First-principles data

At the ωB97M-V//ωB97X-D3(BJ) level, gaseous TiCl4(AsH3) (name: (arsine)tetrachlorotitanium) shows a contribution of chlorine 3p atomic orbitals to the molecular orbital that loses an electron on vertical ionization of 49 %, a contribution of arsenic 4p atomic orbitals to the molecular orbital that loses an electron on vertical ionization of 33 %, a contribution of arsenic 4s atomic orbitals to the molecular orbital that loses an electron on vertical ionization of 8 %, a contribution of hydrogen 1s atomic orbitals to the molecular orbital that loses an electron on vertical ionization of 7 % and a r.m.s. radius of the orbital that loses an electron on vertical ionisation of 2.4 Å.
At the ωB97M-V//ωB97X-D3(BJ) level, gaseous Sn(SiCl3)Cl3 (name: trichloro(trichlorosilyl)tin) shows a contribution of chlorine 3p atomic orbitals to the molecular orbital that loses an electron on vertical ionization of 69 %, a contribution of silicon 3p atomic orbitals to the molecular orbital that loses an electron on vertical ionization of 9 %, a contribution of tin 5p atomic orbitals to the molecular orbital that loses an electron on vertical ionization of 8 %, a contribution of tin 5s atomic orbitals to the molecular orbital that loses an electron on vertical ionization of 4 %, a contribution of silicon 3s atomic orbitals to the molecular orbital that loses an electron on vertical ionization of 4 % and a contribution from outside the free atoms' occupied shells to the orbital emptied by vertical ionisation of 5 %.
According to ωB97M-V//ωB97X-D3(BJ), gaseous BCl2(dmp) (name: dichloro(3-dimethylaminopropyl)borane) has a contribution of chlorine 3p atomic orbitals to the molecular orbital that loses an electron on vertical ionization of 54 %, a contribution of carbon 2p atomic orbitals to the molecular orbital that loses an electron on vertical ionization of 31 % and a r.m.s. radius of the orbital that loses an electron on vertical ionisation of 2.0 Å.
According to ωB97M-V//ωB97X-D3(BJ), gaseous TiFCl3 (name: trichlorofluorotitanium) has a contribution of chlorine 3p atomic orbitals to the molecular orbital that loses an electron on vertical ionization of 100 % and a r.m.s. radius of the orbital that loses an electron on vertical ionisation of 2.3 Å.
At the ωB97M-V//ωB97X-D3(BJ) level, gaseous ReO2Cl3 (name: trichlorodioxorhenium) shows a contribution of chlorine 3p atomic orbitals to the molecular orbital that loses an electron on vertical ionization of 98 % and a r.m.s. radius of the orbital that loses an electron on vertical ionisation of 2.0 Å.
At the ωB97M-V//ωB97X-D3(BJ) level, gaseous ZnCl2(CO) (name: carbonyldichlorozinc) shows a contribution of chlorine 3p atomic orbitals to the molecular orbital that loses an electron on vertical ionization of 97 % and a r.m.s. radius of the orbital that loses an electron on vertical ionisation of 2.3 Å.
According to ωB97M-V//ωB97X-D3(BJ), gaseous C2F5Cl (name: chloropentafluoroethane) has a contribution of chlorine 3p atomic orbitals to the molecular orbital that loses an electron on vertical ionization of 81 %, a contribution of fluorine 2p atomic orbitals to the molecular orbital that loses an electron on vertical ionization of 11 %, a contribution of carbon 2p atomic orbitals to the molecular orbital that loses an electron on vertical ionization of 5 % and a r.m.s. radius of the orbital that loses an electron on vertical ionisation of 1.5 Å.
According to ωB97M-V//ωB97X-D3(BJ), gaseous SrCl2 (name: strontium dichloride) has a contribution of chlorine 3p atomic orbitals to the molecular orbital that loses an electron on vertical ionization of 97 % and a r.m.s. radius of the orbital that loses an electron on vertical ionisation of 2.7 Å.
According to ωB97M-V//ωB97X-D3(BJ), gaseous RhF2Cl (name: chlorodifluororhodium) has a contribution of chlorine 3p atomic orbitals to the molecular orbital that loses an electron on vertical ionization of 62 %, a contribution of rhodium 4d atomic orbitals to the molecular orbital that loses an electron on vertical ionization of 37 % and a r.m.s. radius of the orbital that loses an electron on vertical ionisation of 1.5 Å.
At the ωB97M-V//ωB97X-D3(BJ) level, gaseous TaCl4(OtBu) (name: (tert-butoxo)tetrachlorotantalum) shows a contribution of chlorine 3p atomic orbitals to the molecular orbital that loses an electron on vertical ionization of 100 % and a r.m.s. radius of the orbital that loses an electron on vertical ionisation of 2.5 Å.
At the ωB97M-V//ωB97X-D3(BJ) level, gaseous GeF2Cl2 (name: dichlorodifluorogermane) shows a contribution of chlorine 3p atomic orbitals to the molecular orbital that loses an electron on vertical ionization of 99 % and a r.m.s. radius of the orbital that loses an electron on vertical ionisation of 2.0 Å.
According to ωB97M-V//ωB97X-D3(BJ), gaseous NbCl5(PH3) (name: pentachloro(phosphine)niobium) has a contribution of chlorine 3p atomic orbitals to the molecular orbital that loses an electron on vertical ionization of 57 %, a contribution of phosphorus 3p atomic orbitals to the molecular orbital that loses an electron on vertical ionization of 28 %, a contribution of phosphorus 3s atomic orbitals to the molecular orbital that loses an electron on vertical ionization of 7 %, a contribution of hydrogen 1s atomic orbitals to the molecular orbital that loses an electron on vertical ionization of 4 % and a r.m.s. radius of the orbital that loses an electron on vertical ionisation of 2.4 Å.
At the ωB97M-V//ωB97X-D3(BJ) level, gaseous NbCl5(AsH3) (name: (arsine)pentachloroniobium) shows a contribution of chlorine 3p atomic orbitals to the molecular orbital that loses an electron on vertical ionization of 52 %, a contribution of arsenic 4p atomic orbitals to the molecular orbital that loses an electron on vertical ionization of 30 %, a contribution of arsenic 4s atomic orbitals to the molecular orbital that loses an electron on vertical ionization of 7 %, a contribution of hydrogen 1s atomic orbitals to the molecular orbital that loses an electron on vertical ionization of 6 % and a r.m.s. radius of the orbital that loses an electron on vertical ionisation of 2.4 Å.
At the ωB97M-V//ωB97X-D3(BJ) level, gaseous ZrF3Cl (name: chlorotrifluorozirconium) shows a contribution of chlorine 3p atomic orbitals to the molecular orbital that loses an electron on vertical ionization of 91 %, a contribution of zirconium 4d atomic orbitals to the molecular orbital that loses an electron on vertical ionization of 4 % and a r.m.s. radius of the orbital that loses an electron on vertical ionisation of 1.3 Å.
According to ωB97M-V//ωB97X-D3(BJ), gaseous GeCl(OH) (name: chloro(hydroxo)germanium) has a contribution of chlorine 3p atomic orbitals to the molecular orbital that loses an electron on vertical ionization of 36 %, a contribution of germanium 4s atomic orbitals to the molecular orbital that loses an electron on vertical ionization of 29 %, a contribution of germanium 4p atomic orbitals to the molecular orbital that loses an electron on vertical ionization of 21 %, a contribution of oxygen 2p atomic orbitals to the molecular orbital that loses an electron on vertical ionization of 9 % and a r.m.s. radius of the orbital that loses an electron on vertical ionisation of 1.9 Å.
At the ωB97M-V//ωB97X-D3(BJ) level, gaseous PdCl2(PMe3) (name: dichloro(trimethylphosphine)palladium) shows a contribution of chlorine 3p atomic orbitals to the molecular orbital that loses an electron on vertical ionization of 52 %, a contribution of palladium 4d atomic orbitals to the molecular orbital that loses an electron on vertical ionization of 48 % and a r.m.s. radius of the orbital that loses an electron on vertical ionisation of 1.9 Å.